Computed values

Q: What does OFR2 give for orthorhombic TiRhNiCu (space group Pmmm)?
A: The average DOS within approximately ±0.2 eV of the Fermi level is 0.272 states/eV per atom and the mean Fermi velocity ⟨vF⟩ is 2.976 10⁵ m/s.

Q: What does DFT-HSE06 give for Y2Pt3Si (space group R-3m) (on the lattice of Y2Rh3Si)?
A: The theoretical E_gap is 0.00 eV.

Task: estimate the GAM result for tetragonal Hf8CoRhZn2 (space group I4/mmm).
Answer: formation energy from the elements -0.24 eV/atom

Task: estimate the r2SCAN+D3(BJ) result for trigonal La2SSeH2 (space group P-3m1).
Answer: theoretical E_gap 2.52 eV

Q: What does DFT (LDA) give for ZrTiTa4Mo6 (space group C2/m) (at 7.5 GPa)?
A: The average DOS within approximately ±0.4 eV of the Fermi level is 0.976 states/eV per atom.

Q: What does DFT-PBEsol give for tetragonal Cs2MgTiTe4 (space group I-42m)?
A: The VRH shear modulus G is 9.56 GPa, the isotropic Young's modulus in the Voigt–Reuss–Hill (VRH) scheme is 24.37 GPa, the elastic modulus C11 is 31.97 GPa, the elastic modulus C12 is 9.55 GPa and the elastic modulus C13 is 8.16 GPa.

Task: estimate the DFT-r2SCAN result for V2MnFe (space group Fm-3m) (remark: doubtful).
Answer: lowest zone-centre optic mode frequency (negative when imaginary) 199.7 cm^-1

Task: estimate the DFT-r2SCAN result for tetragonal LaCoGe3 (space group I4mm).
Answer: average DOS within approximately ±0.2 eV of the Fermi level 0.354 states/eV per atom

Q: What does SG4 give for hexagonal HfCu2 (space group P6/mmm) (ε_biax = +1.5% in the (0001) plane)?
A: The average volume per atom is 14.7 A^3/atom.

Task: estimate the DFT-PBEsol result for cubic antiperovskite Sr3SiO (space group Pm-3m).
Answer: lowest zone-centre optic mode frequency (negative when imaginary) 69.19 cm^-1

Q: What does DFT-PBEsol give for cubic Ru2AlSi (space group Fm-3m) (+1% [110] uniaxial strain)?
A: The average DOS within approximately ±0.2 eV of the Fermi level is 0.432 states/eV per atom, the mean Fermi velocity ⟨vF⟩ is 6.061 10⁵ m/s, the strain energy is 1.243 meV per atom and the applied uniaxial stress (σ > 0 for tension) is 3.147 GPa.

Q: What does PET-OMAD-S (machine-learned potential) give for Al2AsSb (space group P-4m2)?
A: The elastic modulus C44 is 42.36 GPa, the νH is 0.263, the Vickers hardness (empirical model) is 4.910 GPa, the polycrystalline longitudinal sound velocity is 5.014 km s⁻¹, the polycrystalline shear wave velocity is 2.845 km s⁻¹ and the ΘD (elastic) is 318.3 K.